DFT results

the aqueous reaction CH3C(O)OOH + Si(OH)3(CH3) → CH3COOH + Si(OH)3(OCH3), undissociated molecules at 1 mol/L in pure water, no explicit solvent by ωB97M-V/SMD//B3LYP-D4 (remark: checked against only a few measurements) -> free energy of reaction ΔGr (T = 25 °C) -330.1 kJ/mol, electronic energy of reaction -338.8 kJ/mol
Ir [Fm-3m], dissolved Al by RPBE on r²SCAN geometries (remark: the same calculation in r2SCAN missed its lab check on differences between solutes) -> Q_vac (equilibrium, from the most stable site) 3.76 eV
RuO4 on the Ru/Si-terminated CsCl-type RuSi(110) surface by detailed balance with unit sticking on optB88-vdW//rev-vdW-DF2 (remark: the same calculation in rev-vdW-DF2 missed its lab check on binding energies) -> log10 k_des (s⁻¹) at 200 °C -37.9, log10 k_des (s⁻¹) at 300 °C -28.3, log10 k_des (s⁻¹) at 400 °C -21.6
D019 MoIr3, r2SCAN-relaxed structure by HSE06 -> ballistic conductance per unit area across the (0001) plane 0.746 ×10¹⁵ S/m², ballistic conductance per unit area across the (10-10) plane 0.734 ×10¹⁵ S/m², ballistic conductance per unit area across the (11-20) plane 0.729 ×10¹⁵ S/m², ballistic conductance per unit area across the (10-11) plane 0.824 ×10¹⁵ S/m²
SiF2N(CH3)2(ads) → N(CH3)2(ads) + SiF2(ads) on δ-Ni2Si(100) with Ni termination, axes b < a < c by rev-vdW-DF2 -> breaking N-Si bond distance at the TS 2.64 Å, magnitude of the TS imaginary frequency with the slab atoms held fixed 234 cm⁻¹, Q_ads^TS (Bader, net) -0.02 e, zero-point energy correction to the forward activation energy -0.08 eV
magnesium aluminate spinel [Fd-3m, #227], Cr(i) by DD-RSH-CAM (remark: a lower state may be missing; less sure for a partly filled d or f shell; the carriers may be the host's own; a charge may not be stable; the host's gap may be too wide; this method missed its lab check) -> ε(4+/3+) − Ev 0.54 eV, Ec − ε(4+/3+) 8.70 eV
cubic CoAl (cobalt aluminide) [Pm-3m, #221], freestanding 0.8-nm-thick (110)-oriented thin film, thickness: 4 atomic layers, adsorbate: Cl (ordered, top side only), coverage: 8.9 atoms/nm² by RPBE on rescaled PBEsol geometries -> electronic density of states D(EF) per atom of the conducting material 0.802 states/(eV atom)
rutile tin dioxide, N(O)–Zn(Sn) pair, charge +3, atom: O with 1 N at 1.28 Å and 2 Sn at 2.35 to 2.40 Å, 1.3 Å from the defect by HSE06 ΔSCF on r²SCAN geometries (remark: such values missed their lab check) -> EB(O 1s) − EB(O 1s, perfect crystal) 3.96 eV
bixbyite indium(III) oxide [Ia-3, #206], Re(In), charge-state-specific ground-state geometry by DD-r²SCAN (remark: the supercell may bias an open shell's anisotropy; not checked against measurements) -> P_min (q = +3, EF at VBM), lowest principal value of the elastic dipole tensor Pij (P > 0 for expansion) 0.1 eV, second-largest principal value of the elastic dipole tensor Pij at q = +3 with the Fermi level at the valence band edge (positive sign for expansion) 1.8 eV, highest elastic dipole principal value for the defect with charge +3, Fermi level at the top of the valence band (expansion positive) 2.6 eV
octafluorocyclobutane adsorbed on bare β-Ga2O3(010), coverage 0.73 per nm², intact by HSE06-D3//r²SCAN+rVV10 (remark: not checked against measurements; the surface is metastable, as it has a lower form) -> electronic adsorption energy ΔE_ads, exothermic negative -0.45 eV
formation of [Zn(C3H6NO2)(H2O)4]⁺ from [Zn(H2O)6]²⁺ and C3H6NO2⁻ with release of 2 H2O in aqueous solution, ligand, in any protonation state: β-alaninate by LC-ωPBE-D3(BJ)/SMD//B3LYP-D4 with no outer waters (remark: the same calculation in ωB97M-V/SMD missed its lab check; the method's mean absolute error on like measurements is 8.8 log units) -> base-10 logarithm of the binding constant K at 25 °C 14.0
hexagonal Si (silicon) [P63/mmc, #194], Sb_Si at the (0001) I3 (T2) stacking fault, charge state +1 by PBEsol on rescaled r²SCAN geometries (VASP) (remark: not checked against measurements) -> ΔE_seg (site adjacent to the fault plane, nearest position, negative = segregation favored) -0.008 eV
gaseous ReO3F⁻, doublet, anion of: fluorotrioxorhenium by ωB97X-D3(BJ) -> shortest Re–O bond length (central atom to ligand) 1.724 Å, longest centre–ligand distance r_max(Re–O) 1.729 Å, Re–F distance 1.943 Å, minimum F-Re-O angle 95 deg, θ_max(F–Re–O) 130 deg, narrowest O–Re–O angle 108 deg
a-In-Ga-Zn-O (In:Ga:Zn = 3:2:1) containing an H_i defect, simulation cell of 174 atoms, sample ID 3 by HSE06 (relaxed in HSE06) (remark: a learned potential made the glass; not checked against measurements; the RPA puts such levels lower in energy) -> E_CBM − ε(+1/-1) for the lowest-energy site at each q (hydride only at q = -1) -1.09 eV, depth of the thermodynamic transition level ε(+1/-1) below the CBM, using the most stable site for each charge -0.84 eV
the gas-phase dissociative electron attachment e⁻ + GaF2(OH) → GaF2⁻ + OH by ωB97M-V//ωB97X-D3(BJ) (remark: not checked against measurements) -> 0 K thermochemical threshold energy 1.24 eV
clean GaN(11-20), reaction GaH(g) → GaH* (adsorption of a growth species), 1.14 nm² cell by r²SCAN+rVV10 -> change in the cell's outward dipole (with the molecule adsorbed, from the slab before adsorption) 0.15 e Å
the gas-phase dissociation SiMe(OH)2 → Si(OH)2 + CH3 by r²SCAN-D4//ωB97X-D3(BJ) (remark: not checked against measurements) -> BDE at 0 K 1.83 eV
outward hopping of atomic B at the Pt(111) facet, 2.1 B atoms/nm², from the lowest-energy site at a depth of 2.15–4.3 Å to the lowest-energy site within 2.15 Å below the surface by BEEF-vdW on rescaled rev-vdW-DF2 geometries (remark: not checked against measurements) -> zero-point-exclusive overall barrier height 1.30 eV
NiAl(110) slab, initially bare, with N surface coverage of 17.3 atoms per square nanometre, 0.92 nm² surface cell by r²SCAN+rVV10 (remark: a rebuilt layer, which a real surface needn't reach; from a provisional projection) -> ⟨ICOHP⟩ of intact Ni–Al back bonds, before modification, surface Ni sites taking up 1 added N -1.30 eV, final-state average ICOHP of the unbroken back bonds to Al of surface Ni atoms having 1 added N neighbours -1.32 eV
Ag [Fm-3m], Ti on Ag's site at the intrinsic stacking fault on (111) by r²SCAN -> net atomic charge of Ti from Bader analysis, site nearest the fault plane 1.31 e, nearest-neighbour distance of Ti at the site closest to the fault plane 2.889 Å, Bader charge on Ti in the bulk-like region far from the fault 1.31 e, nearest-neighbor distance of Ti far from the fault 2.897 Å, relaxation volume Ω_rel in the bulk-like region distant from the fault 0.3 Å³
hexagonal LaRu3B2 (lanthanum ruthenium boride) [P6/mmm, #191], r2SCAN-relaxed structure by HSE06 + Boltzmann transport with a constant mean free path (remark: the same calculation in r2SCAN missed its lab check) -> ordinary Hall effect (OHE) coefficient in a weak a-axis magnetic field at 295 K (negative for electrons) 0.928 ×10⁻¹⁰ m³/C, 295 K low-field ordinary Hall coefficient (B along c, electrons negative, holes positive) 0.913 ×10⁻¹⁰ m³/C, direction-averaged ordinary low-field Hall coefficient RH at 295 K (negative for electrons) 0.923 ×10⁻¹⁰ m³/C
S-for-Si substitution at the coherent TiSi2(C54)(001)/O-terminated SiO2(α-quartz)(0001) interface, 1 solute per 0.59 nm², 1:1 surface-cell coincidence, twist 0.1°, SiO2 strain -2.9% and -3.4%, axes set so that a < b < c by PBEsol (remark: not checked against measurements; an idealized interface, with no sites tried inside the SiO2) -> solute segregation energy to the energetically preferred site from a substitutional site in bulk TiSi2 (negative if bound) -0.71 eV
amorphous Si3N4 with 4.3 NH2 and 4.3 NH per nm², reaction N-H* + MoO2Br2 → N-MoO2Br* + HBr at a full inhibitor layer of acetylacetone (enol) (bound by Hacac + NH2* → C5H7O2* + NH3; 3.4 per nm²), 1.16 nm² cell by r²SCAN+rVV10 (remark: an unconfirmed saddle; one patch of a glass that a learned potential made; the slab has a lower form) -> d(Mo–N) of the reacting pair at the TS 2.01 Å, shorter reacting N–H bond distance at the saddle point 1.80 Å, max of the two reacting N-H distances at the TS 4.08 Å, d(Mo–Br) of the reacting pair at the TS 2.79 Å, d(H–Br) of the reacting pair at the TS 1.48 Å
a-InGaZnO4 with OH coverage of 6.9 nm⁻², surface O atom (bonded to H and Ga, and to W of the adsorbate; donating an H bond to O; 1.4 Å below the adsorbate-free surface's top heavy atom) beside the adsorbed product of the step O-WF5* + H2O → O-WF4(OH)* + HF (earlier: WF6 binds at O-H and loses F as HF), surface coverage 0.86 nm⁻² by r²SCAN ΔSCF on r²SCAN+rVV10 geometries (remark: its lab check passed, but had no case like this; one small patch, and a learned potential made the glass; the surface is metastable, as it has a lower form; the product may have lower forms) -> O 1s core-electron binding energy (CEBE) from the adsorbate-free substrate's vacuum level on a scale anchored to one measured line 537.01 eV, binding energy offset of the oxygen 1s photoemission peak from the substrate's own peak 2.47 eV, initial-state part of BE(O 1s) − BE(substrate O 1s) 1.40 eV, final-state contribution to the O 1s core-level shift relative to the substrate peak 1.07 eV